Calculations on the Ni-Pb-Sn compound Ni$_4$PbSn [No. 139] with r2SCAN yield a mass per unit volume of 9.91 g/cm3, an atomization energy per atom of 4.11 eV/atom and an electronic density of states at the Fermi level N(E$_F$) of 0.691 per eV per atom. With B3LYP-D3(BJ) saddle energies with OrbMol vibrations in transition-state theory and a hole-coating simulation, we obtain for BMe2(SC(C)(C)C), 150 °C a log₁₀ of the saturation dose for coating the hole, in Pa·s of 7.06 and a base-10 logarithm of the coverage fraction on the slower surface of -0.27. With r2SCAN, we obtain for ZrPd2 [C2/m] (no spin) a calculated energy gap of 0.00 eV. With r2SCAN, we obtain for lithium barium phosphate [No. 173] an incompressibility of 73 GPa. With r2SCAN, we obtain for a (111) slab of Y-Rh-Pt compound Y$_2$RhPt [No. 225] a work function of 3.24 eV. With HSE06, we obtain for PbMg(BO$_3$)$_2$ [No. 148] a calculated energy gap of 3.67 eV. Calculations on BaAl2S4 [Cccm] with r2SCAN yield an E$_{form}$ of -1.74 eV/atom. With r2SCAN, we obtain for gold indium oxide (AuInO$_2$) [No. 194] an E$_{form}$ of -1.17 eV/atom. Calculations on the Pb$_3$Cu$_2$Si$_2$S$_8$ (001) surface [No. 5] (against: CdTe) with HSE06, with the vacuum from r2SCAN+rVV10 yield a HSE06 depth of the valence band maximum below the vacuum level of 5.13 eV and an E$_{vac}$ − E$_C$ (HSE06) of 3.06 eV. With r2SCAN+rVV10, we obtain for the Ba-Pd compound BaPd [No. 63] a volume per atom of 29.8 A^3/atom. Calculations on GaAs, doped with 10^20 cm⁻³ Cd, grown at 400 °C with anion share 0.65 with VASP (PBEsol) yield a log10 of the hole concentration in cm⁻³ of 20.00, a thermal ionisation energy of the acceptor of 0.0248 eV and a supersaturation expressed as a chemical potential difference of 0.368 eV. With r2SCAN with independent particles and HSE06's gap, we obtain for YLF [No. 88] (gap: HSE06, wavelength: 589, thickness: 500) a spread of the absorption onset energy E$_{onset}$ between polarisations of 0.01 eV, an absorption coefficient at 589 nm of 0.00 per μm, an IPA optical dielectric constant of 2.19 and an Abbe's number of 102.3. Calculations on CuI containing 10^18.5 Na atoms/cm³, grown at 200 °C and anion richness 1 (0 = anion-poor, 1 = anion-rich) with VASP (PBEsol with hybrid band edges) yield a log10 of the hole concentration in cm⁻³ of 19.03, a thermal ionisation energy of the acceptor of 0.150 eV, a common logarithm of the solubility per cubic centimeter of 15.68 and a supersaturation expressed as a chemical potential difference of 0.264 eV. With r2SCAN, we obtain for CsYZnSe3 [Cmcm] a net spin moment of 0.00 μ_B/atom. Calculations on SrInIO$_6$ [No. 149] with HSE06+D3 yield a volume per atom of 14.4 A^3/atom. With PBEsol Born-Oppenheimer dynamics with relativistic knock-on kinematics, we obtain for −2.5%-strained GaAs with one Hg atom knocked off its site a minimum incident electron energy to displace an atom of 402 keV. Calculations on the Ca-Pt-Cd compound CaPtCd [No. 62] with r2SCAN yield a net spin moment of 0.00 μ_B/atom. With r2SCAN+rVV10, we obtain for cesium lithium bromide (CsLiBr$_2$) [No. 129] an E$_{ST}$(h⁺) of 0.89 eV, a depth of the in-gap state of the self-trapped hole of 2.54 eV and a hole polaron migration barrier of 0.11 eV. With r2SCAN+rVV10, we obtain for barium ruthenium mercury arsenide (Ba$_2$Ru$_2$HgAs$_2$) [No. 38] an E$_{form}$ of -0.74 eV/atom. Calculations on GaP doped to 10^18.9 cm⁻³ with magnesium, grown at 1000 °C in 10^−2 bar of hydrogen with the anion chemical potential a fraction 0.2 of the way from the anion-poor to the anion-rich limit, and subsequently annealed at 500 °C with VASP (PBEsol) yield a log10 of the hole concentration in cm⁻³ of 18.90, a common logarithm of the solubility per cubic centimeter of 19.09 and a supersaturation expressed as a chemical potential difference of -0.0878 eV. Calculations on barium iridium phosphide (BaIrP) [No. 198] with PBE yield an E$_{form}$ of -0.95 eV/atom. With r2SCAN, we obtain for nickel gallium antimonide (Ni$_5$GaSb$_3$) [No. 187] a mass per unit volume of 8.77 g/cm3, an atomization energy per atom of 4.04 eV/atom and an electronic density of states at the Fermi level N(E$_F$) of 0.53 per eV per atom. Calculations on KNb2Se4 [P-3m1] with r2SCAN yield a volume per atom of 23.1 A^3/atom. Calculations on barium cobalt nitride (BaCoN) [No. 63] with r2SCAN+rVV10 yield a net spin moment of 0.00 μ_B/atom.